DFT results

Calculations on a sheet of AuCuO4F2 (space group C2) (2 layers) with r2SCAN+D3(BJ) yield a calculated direct band gap of 1.180 eV.